First-principles data

Task: estimate the HSE12s result for tetragonal Y3Sc2Al2N7 (I4/mmm, #139).
Answer: theoretical smallest valence-to-conduction band gap at the same k-point 1.243 eV and harmonic average of the effective mass of holes over crystal directions 0.370 m_0

Task: estimate the DFT-r2SCAN result for tetragonal B2NAs (P-4m2, #115) (at 7.5 GPa) (remark: doubtful: the gap is so narrow that the bands may be crossed or inverted).
Answer: theoretical smallest valence-to-conduction band gap at the same k-point 0.084 eV

Q: What does DFT-r2SCAN give for rhombohedral ordered In0.2Al0.8P0.8Sb0.2 (R3m, #160) (-1.5% uniaxial strain along [11-20])?
A: The lattice parameter a is 4.028 Å, the unit-cell parameter c is 49.56 Å, the D_calc is 3.385 g/cc, the average nearest-neighbour interatomic distance is 2.400 Å, the shortest P nearest-neighbour distance is 2.355 Å and the longest P bond length in the first coordination shell is 2.508 Å.

Task: estimate the DFT-r2SCAN result for trigonal CdBe7S5Se3 (P3m1, #156).
Answer: εs 7.8

Q: What does DFT-HSE06 give for orthorhombic Tl2PdCl3Br (Amm2, #38) (+1.6% uniaxial strain along [001])?
A: The theoretical smallest valence-to-conduction band gap at the same k-point is 2.628 eV.

Task: estimate the r2SCAN+D3(BJ) result for monoclinic ordered GaTe0.25Se0.25S0.5 (Cm, #8) (+2% biaxial strain in the (100) plane, other dimensions held).
Answer: ΔE vs. the undeformed cell 7.328 meV/atom and mean biaxial stress (tension positive) 2.251 GPa

Task: estimate the DFT-PBEsol result for tetragonal ordered In2Sb0.5P0.5Bi (I-4, #82) (+1% biaxial strain in the (001) plane) (remark: without LO-TO splitting).
Answer: highest Γ-point phonon frequency 284 cm-1

Task: estimate the r2SCAN+D3(BJ) result for monoclinic CoAsO4 (C2/m, #12) (at 4 GPa) (remark: without LO-TO splitting).
Answer: highest Γ-point phonon frequency 702 cm-1